{"formula": "gas-phase dissociative ionization e⁻ + ZrCl2(NEtMe) → ZrCl2⁺ + NEtMe + 2 e⁻", "xc": "PBE0-D3(BJ)//ωB97X-D3(BJ)", "remark": "not checked against measurements", "minimum energy thermochemically required for the reaction at 0 K [eV]": 11.22}
{"formula": "gas-phase dissociative ionization e⁻ + AsH2(OiPr) → AsH2 + OiPr⁺ (rearranged) + 2 e⁻", "xc": "r2SCAN-D4//ωB97X-D3(BJ)", "remark": "not checked against measurements", "minimum energy thermochemically required for the reaction at 0 K [eV]": 8.32}
{"formula": "gas-phase dissociative ionization e⁻ + GeCl(OMe) → Ge(OMe) + Cl⁺ + 2 e⁻", "xc": "r2SCAN-D4//ωB97X-D3(BJ)", "remark": "not checked against measurements", "minimum energy thermochemically required for the reaction at 0 K [eV]": 17.36}
{"formula": "dipolar dissociation (DD) channel e⁻ + MoFCl₃ → Cl⁻ + [MoFCl₂]⁺ + e⁻ (gas phase)", "xc": "PBE0-D3(BJ)//ωB97X-D3(BJ)", "remark": "not checked against measurements", "minimum energy thermochemically required for the reaction at 0 K [eV]": 8.96}
{"formula": "the gas-phase dissociative ionization e⁻ + dmp → (CH3)2NCH2CH2⁺ (rearranged) + CH2 + 2 e⁻", "case": "parent molecule: 3-dimethylaminopropyl radical", "xc": "r2SCAN-D4//ωB97X-D3(BJ)", "remark": "not checked against measurements", "minimum energy thermochemically required for the reaction at 0 K [eV]": 8.76}
{"formula": "electron-attachment-induced cleavage of vapor-phase SiClBr into neutral SiCl and the atomic bromine anion", "xc": "ωB97M-V//ωB97X-D3(BJ)", "remark": "not checked against measurements", "minimum energy thermochemically required for the reaction at 0 K [eV]": 0.52}
{"formula": "the gas-phase dissociative electron attachment e⁻ + W(CO)5(NH3) → W(CO)4(NH3)⁻ + CO", "xc": "r2SCAN-D4//ωB97X-D3(BJ)", "remark": "not checked against measurements", "minimum energy thermochemically required for the reaction at 0 K [eV]": 0.52}
{"formula": "the gas-phase dissociative electron attachment e⁻ + AsH(OH) → AsH⁻ + OH", "xc": "r2SCAN-D4//ωB97X-D3(BJ)", "remark": "not checked against measurements", "minimum energy thermochemically required for the reaction at 0 K [eV]": 2.18}
{"formula": "fragmentation of gaseous Sc(NCO)₃ into Sc(NCO)₂ and NCO⁻ upon electron capture", "xc": "PBE0-D3(BJ)//ωB97X-D3(BJ)", "remark": "not checked against measurements", "minimum energy thermochemically required for the reaction at 0 K [eV]": 1.80}
{"formula": "gas-phase ion-pair formation e⁻ + ZrCl2(OMe)2 → ZrCl2(OMe)⁺ + OCH3⁻ + e⁻", "xc": "ωB97M-V//ωB97X-D3(BJ)", "remark": "not checked against measurements", "minimum energy thermochemically required for the reaction at 0 K [eV]": 10.58}
{"formula": "gas-phase dissociative ionization e⁻ + HfCl4(NMe3) → HfCl3(NMe3) + Cl⁺ + 2 e⁻", "xc": "r2SCAN-D4//ωB97X-D3(BJ)", "remark": "not checked against measurements", "minimum energy thermochemically required for the reaction at 0 K [eV]": 18.13}
{"formula": "dipolar dissociation (DD) channel e⁻ + IF₃ → F⁻ + [IF₂]⁺ + e⁻ (gas phase)", "xc": "CCSD(T)//ωB97X-D3(BJ)", "remark": "not checked against measurements", "minimum energy thermochemically required for the reaction at 0 K [eV]": 9.49}
{"formula": "the gas-phase ion-pair formation e⁻ + SeCl(NMe2) → SeCl⁻ + NMe2⁺ + e⁻", "xc": "B2GP-PLYP-D3(BJ)//ωB97X-D3(BJ)", "remark": "not checked against measurements; a ground state's spin is unsure; the ion is taken intact, though it has a lower isomer", "minimum energy thermochemically required for the reaction at 0 K [eV]": 8.79}
{"formula": "gas-phase dissociative electron attachment e⁻ + Rh(MeCp)(C2H4)2 → Rh(MeCp)(C2H4)⁻ + C2H4", "xc": "PBE0-D3(BJ)//ωB97X-D3(BJ)", "remark": "not checked against measurements", "minimum energy thermochemically required for the reaction at 0 K [eV]": 0.78}
{"formula": "the gas-phase dissociative electron attachment e⁻ + Ru(allyl)I → Ru(allyl) + I⁻", "xc": "CCSD(T)//ωB97X-D3(BJ)", "remark": "not checked against measurements", "minimum energy thermochemically required for the reaction at 0 K [eV]": 0.06}
{"formula": "e + AsH₂(CF₃) → CF₃ + AsH₂+ + 2e (dissociative ionization, gas phase)", "xc": "PBE0-D3(BJ)//ωB97X-D3(BJ)", "remark": "not checked against measurements", "minimum energy thermochemically required for the reaction at 0 K [eV]": 12.09}
{"formula": "gas-phase ion-pair formation e⁻ + WO2(NEtMe)2 → WO2(NEtMe)⁻ + NEtMe⁺ (rearranged) + e⁻", "xc": "ωB97M-V//ωB97X-D3(BJ)", "remark": "not checked against measurements", "minimum energy thermochemically required for the reaction at 0 K [eV]": 7.18}
{"formula": "gas-phase dissociative electron attachment e⁻ + Zn(OH)(iPr-amd) → Zn(iPr-amd) + OH⁻", "case": "iPr-amd: N,N'-diisopropylacetamidinato", "xc": "ωB97M-V//ωB97X-D3(BJ)", "remark": "not checked against measurements", "minimum energy thermochemically required for the reaction at 0 K [eV]": 2.58}
{"formula": "gas-phase ion-pair formation e⁻ + InBr3(OMe2) → InBr2(OMe2)⁺ + Br⁻ + e⁻", "xc": "ωB97M-V//ωB97X-D3(BJ)", "remark": "not checked against measurements", "minimum energy thermochemically required for the reaction at 0 K [eV]": 6.89}
{"formula": "F⁻ + BF₂·THF channel in gas-phase DEA to the adduct BF₃·THF", "case": "thf: tetrahydrofuran", "xc": "B2GP-PLYP-D3(BJ)//ωB97X-D3(BJ)", "remark": "not checked against measurements", "minimum energy thermochemically required for the reaction at 0 K [eV]": 4.05}
{"formula": "the gas-phase ion-pair formation e⁻ + ZnEtPh → ZnEt⁺ + Ph⁻ + e⁻", "xc": "B2GP-PLYP-D3(BJ)//ωB97X-D3(BJ)", "remark": "not checked against measurements", "minimum energy thermochemically required for the reaction at 0 K [eV]": 9.39}
{"formula": "the gas-phase dissociative electron attachment e⁻ + InH2(AsH3) → InH(AsH3) + H⁻", "xc": "r2SCAN-D4//ωB97X-D3(BJ)", "remark": "not checked against measurements", "minimum energy thermochemically required for the reaction at 0 K [eV]": 0.98}
{"formula": "the gas-phase ion-pair formation e⁻ + SiF(NH2)2 → Si(NH2)2⁺ + F⁻ + e⁻", "xc": "ωB97M-V//ωB97X-D3(BJ)", "remark": "not checked against measurements", "minimum energy thermochemically required for the reaction at 0 K [eV]": 9.34}
{"formula": "gas-phase reaction e + TaF₂(OH) → OH⁺ + TaF₂ + 2e", "xc": "CCSD(T)//ωB97X-D3(BJ)", "remark": "not checked against measurements; a ground state's spin is unsure", "minimum energy thermochemically required for the reaction at 0 K [eV]": 18.52}